| crystal | system | theory | remark | result |
|---|---|---|---|---|
| free-standing (100) slab of antipolar orthorhombic (Pbca) ZrO₂ with 6 cation layers | top and bottom surfaces each with 1 H₂O added per 27 Å², Miller indices of the 10.1 × 5.3 × 5.1 Å cell | r²SCAN on r²SCAN+rVV10 geometries | the same calculation in r2SCAN+rVV10 missed its lab check | surface energy (mean of both faces, relative to the crystal and free H2O at 0 K) 0.81 J/m²; energy change from the bare film (per H2O taken up, negative if favorable) -1.789 eV |
| free-standing Hf₀.₅Zr₀.₅O₂ slab (parent phase: monoclinic P21/c, orientation: (010), cation layers: 6) | alternating Hf/Zr layers, coverage of 1 HCl per 27 Å² surface cell on each side | LDA on r²SCAN+rVV10 geometries | not checked against measurements | surface energy (mean of both faces, relative to the crystal and free HCl at 0 K) 0.67 J/m²; energy relative to the bulk monoclinic (P21/c) phase and free HCl at 0 K 184.8 meV per cation; energy change from the bare film (per HCl taken up, negative if favorable) -1.622 eV |
| freestanding HfO₂ membrane with (100) faces and 6 cation layers, derived from the polar oIII polymorph (Pca2_1) | polar c axis, coverage of 3 H₂O per 25 Å² on each face | PBEsol on r²SCAN+rVV10 geometries | the same calculation in r2SCAN+rVV10 missed its lab check | surface energy (mean of both faces, relative to the crystal and free H2O at 0 K) -0.59 J/m²; energy change from the bare film (per H2O taken up, negative if favorable) -1.168 eV |